r²SCAN+U+rVV10 run on CsPbCoCl5 in C2/c, monoclinic finished: enthalpy of formation = -1.45 eV atom⁻¹
r²SCAN+rVV10 shifted to the HSE06 gap run on AcPtI in P-3m1, trigonal finished: n_⊥c (λ = 589 nm) = 4.06, refractive index for 589 nm light polarised parallel to the c-axis = 2.68
r²SCAN+rVV10 run on NiAlTe in R3m, rhombohedral finished: density of states at the Fermi level = 0.21 per eV per atom
r²SCAN run on GdRh4B4 in P42/nmc, tetragonal finished: electric field gradient V_zz at B = -0.41 ×10²¹ V/m², EFG asymmetry parameter η at the B site = 0.49, magnitude of C_Q(B) = 0.405 MHz, position of the highest-frequency peak in the boron NQR spectrum = 0.210 MHz
HSE06 run on PdSeO4 in C2/c, monoclinic finished: computed electronic band gap = 3.31 eV
r²SCAN+rVV10 run on RbMnPaSe4 in P21/m, monoclinic finished: ⟨q_Bader⟩(Rb) = 0.83 e, ⟨q_Bader⟩(Mn) = 1.04 e, ⟨q_Bader⟩(Pa) = 2.16 e, ⟨q_Bader⟩(Se) = -1.01 e
r²SCAN run on Ni3RhGa4 in I4/mmm finished: Ni–Ga nearest-neighbor distance = 2.46 Å, Rh–Ga nearest-neighbor distance = 2.57 Å
r²SCAN run on MnFe2Co in I4/mmm finished: magnetization = 0.69 T, DOS spin polarization at E_F = -34 %
r²SCAN+rVV10 run on C7H8AgN3O4 in P-1, triclinic finished: ΔE_hull = 297 meV per atom, cohesion energy = 4.72 eV atom⁻¹, density = 2.35 g/cm3
r²SCAN+rVV10 run on Ga2TeSeS in Cc finished: ⟨q_Bader⟩(Ga) = 1.00 e, ⟨q_Bader⟩(Te) = -0.40 e, ⟨q_Bader⟩(Se) = -0.74 e, ⟨q_Bader⟩(S) = -0.87 e
r²SCAN+U run on BaFe2Nb2(PO4)6 in P21/c, monoclinic finished: ΔE_hull = 0.0 meV per atom, density = 3.41 g/cm3
r²SCAN run on Ca3Pt2Zn9 in Immm, orthorhombic finished: ω_p = 4.53 eV, root-mean-square Fermi velocity = 5.90 ×10⁵ m/s, figure of merit ρ_0λ = 15.3 ×10⁻¹⁶ Ω m², smallest intraband plasma frequency = 3.87 eV, plasma frequency along the direction where it is highest = 5.19 eV, resistivity–mean free path product along the best axis = 12.0 ×10⁻¹⁶ Ω m²
r²SCAN+rVV10 run on AgIn2AsSe2 in I-4m2 finished: ⟨q_Bader⟩(Ag) = 0.32 e, ⟨q_Bader⟩(In) = 0.99 e, ⟨q_Bader⟩(As) = -0.83 e, ⟨q_Bader⟩(Se) = -0.74 e
r²SCAN+U+rVV10 run on CrO(AsO4) in P21/c, monoclinic finished: modulus of elasticity in shear = 57.2 GPa, Young's modulus = 136 GPa, negative ratio of transverse to axial strain = 0.19, density = 4.41 g/cm3, incompressibility K = 65.9 GPa, A^U = 1.5
r²SCAN run on Sr4PdAg2 in C2/m, monoclinic finished: imaginary part of the interband dielectric function at 0.5 eV = 54, imaginary part of the interband dielectric function at 0.75 eV = 37, imaginary part of the interband dielectric function at 1 eV = 30, imaginary part of the interband dielectric function at 1.25 eV = 23, imaginary part of the interband dielectric function at 1.5 eV = 16, imaginary part of the interband dielectric function at 2 eV = 8.1
r²SCAN+rVV10 shifted to the HSE06 gap run on ZrSn2Cl8 in C2/m, monoclinic finished: refractive index along the b axis at 589 nm = 2.17, refractive index at 13° from [001] at a wavelength of 589 nm = 2.20, refractive index for 589 nm light polarised at an angle of 32° to the a-axis = 2.24